## polar orthorhombic (Pca21) HfO2 with Ba on 3.12% of the cation sites and Nb on 6.25% of the cation sites, stress-free, one quasi-random Hf29Nb2BaO64 cell
r2SCAN+rVV10 results
Nb effective coordination number: 6.6
average bond distance of Nb to its bonded neighbors: 2.050 angstrom
Hf effective coordination number: 6.7
average bond distance of Hf to its bonded neighbors: 2.131 angstrom
Ba effective coordination number: 6.9
average bond distance of Ba to its bonded neighbors: 2.482 angstrom

## P42/nmc tetragonal HfO2:(Nb,N), Nb on 12.5% of cation sites, N on 6.25% of anion sites, zero stress, one Hf28Nb4O60N4 special quasirandom structure (SQS)
r2SCAN+rVV10 results
Nb effective coordination number: 4.6
average bond distance of Nb to its bonded neighbors: 1.963 angstrom
Hf effective coordination number: 6.6
average bond distance of Hf to its bonded neighbors: 2.136 angstrom
O effective coordination number: 3.2
average bond distance of O to its bonded neighbors: 2.120 angstrom

## P42/nmc tetragonal ZrO2:(Nb,N), Nb on 6.25% of cation sites, N on 3.12% of anion sites, zero stress, one Zr30Nb2O62N2 special quasirandom structure (SQS)
r2SCAN+rVV10 results
Nb effective coordination number: 4.4
average bond distance of Nb to its bonded neighbors: 1.949 angstrom
Zr effective coordination number: 6.6
average bond distance of Zr to its bonded neighbors: 2.154 angstrom
O effective coordination number: 3.2
average bond distance of O to its bonded neighbors: 2.144 angstrom

## cation–anion codoped Pca2₁ HfO2 (Nb on 3.12% of cation sites, N on 1.56% of anion sites), zero stress, one Hf31NbO63N special quasirandom structure (SQS)
r2SCAN+rVV10 results
Nb effective coordination number: 6.3
average bond distance of Nb to its bonded neighbors: 2.054 angstrom
Hf effective coordination number: 6.8
average bond distance of Hf to its bonded neighbors: 2.132 angstrom
O effective coordination number: 3.4
average bond distance of O to its bonded neighbors: 2.129 angstrom